Calculated properties

| Formula | Symmetry | Case | Theory | Remark | Result |
|---|---|---|---|---|---|
| wurtzite Al0.75Sc0.25N with Y on 16.7% of the cation sites | - | (0001) film at -3% biaxial strain, one quasi-random Al28Sc12Y8N48 cell, uniform polarization reversal through the layered hexagonal structure | HSE06 on r2SCAN+rVV10 geometries | not checked against measurements | polarization reversal barrier 420.8 meV per formula unit |
| theta-Al₂O₃ | - | oxygen monovacancy, charge -1, spin 1/2, on the O site with 3 Al at a mean 1.79 Å, about Cs symmetry, nucleus: O with 3 Al at 1.75 to 1.90 Å, 1.9 Å from the atom with the most spin, mean of 2 alike | HSE06 hybrid DFT | - | smallest-magnitude principal value of the ¹⁷O hyperfine tensor -37.4 MHz; intermediate-magnitude principal value of the ¹⁷O hyperfine tensor -37.5 MHz; oxygen-17 hyperfine interaction tensor eigenvalue farthest from zero -48.2 MHz; core contribution to the ¹⁷O Fermi contact term 2.06 MHz |
| layered hexagonal (held flat) Al0.67Sc0.33N with O on 12.5% of the anion sites and compensating vacancies on 4.17% of the cation sites | - | stress-free, one quasi-random Al30Sc16N42O6 cell | r2SCAN+rVV10 | - | effective CN of Al 4.5; mean interatomic distance from Al to its bonded neighbors 1.966 Å; effective CN of Sc 4.8; mean interatomic distance from Sc to its bonded neighbors 2.095 Å; effective CN of N 4.5; mean interatomic distance from N to its bonded neighbors 2.005 Å |
| ScNiP | Pnma | r2SCAN structure, axes b < a < c | LAK | its Fermi surface is small, so slight doping could change this greatly | ρλ along the a axis at constant λ 481 ×10⁻¹⁶ Ω m²; b-axis ρ₀λ figure of merit in the constant-mean-free-path approximation 177 ×10⁻¹⁶ Ω m²; ρ₀λ product along c (constant mean free path approximation) 388 ×10⁻¹⁶ Ω m²; constant-mean-free-path ρλ (harmonic mean over the three principal axes) 291 ×10⁻¹⁶ Ω m² |
| Langmuir–Hinshelwood step MoF* + H* → Mo* + HF* on Si-terminated Mo₅Si₃(110) | - | - | optB88-vdW//rev-vdW-DF2 | the same calculation in rev-vdW-DF2 missed its lab check; the saddle is only one stage's, and another may be higher; DFT didn't follow the whole path; the saddle is mainly another motion than the bond's breaking | activation barrier with respect to the separately adsorbed reactants 2.38 eV |
| clean Si(001)-2×1 | - | band of the Si-H stretch of SiH bonded to two Si and Sn (one mode per cell) at the reacting site after the step SiH4(g) → SiH3* + H* (at the two atoms of one dimer (bare Si and bare Sn)), 2.4 nm² cell | DFT (PBEsol) | not checked against measurements; the product may have lower forms; rough, from few k-points | sum of the two in-plane components of the infrared intensity per cell 23 km/mol |
| cubic Nb | #229 | freestanding nanowire (growth direction [100], diameter 0.79 nm), periodic cell of 9 atoms, current parallel to the wire, at 300 K | RPBE on rescaled r2SCAN geometries | not checked against measurements; functionals differ widely on its moments; the k-mesh may miscount a channel | Sharvin conductance 11.3 G₀; ballistic conductance normalised to cross-sectional area 1.74 ×10¹⁵ S/m²; ballistic conductance per area normalized to the bulk value 0.921; conductivity normalised by its bulk value at the same constant τ 0.743; percentage of ballistic conductance carried by majority-spin electrons 37 % |
| the gas-phase insertion MoOF4 + SiF2 → MoO(SiF3)F3 | - | - | r2SCAN-D4//ωB97X-D3(BJ) | the same calculation in ωB97M-V missed its lab check on transition metals' reaction enthalpies | reaction enthalpy ΔHr (298 K) -175.8 kJ/mol |